DFT results

Formula & Symmetry & System & Functional & Mean atomic volume [A^3/atom] \\
\hline
TaCoNi$_2$Si$_5$ & Imm2 & - & PBEsol & 13.6 \\
Ga2SnGeO7 & Cm & - & HSE06 & 12.2 \\
TaRhCo$_2$ & P4/mmm & (100)-plane biaxial strain: -1% & PET-OMat-S (machine-learned potential) & 12.9 \\
GdAgSe$_2$ & I4$_1$md & at p = 1.5 GPa & MACE-MPA-0 (machine-learned potential) & 24.7 \\